DFT results

Mg2Cd4S5Se (Pmm2)
functional: MACE-MPA-0 (machine-learned potential)
bulk modulus B: 70 GPa

barium niobium oxide (Ba2Nb2O7) (C2/m), uniaxially strained by -3% along [010]
functional: r2SCAN meta-GGA
strain-induced change in total energy: 0.942 meV/atom
uniaxial stress σ (positive in tension): -0.466 GPa

WMoSn intermetallic (I4/mmm), under 3 GPa pressure
functional: LDA (VWN)
DOS near EF (about ±0.2 eV): 0.349 states/eV per atom

Mg3Hg3Se2S4 (Cm)
functional: DFT (PBEsol)
calculated direct gap Eg,dir: 0.864 eV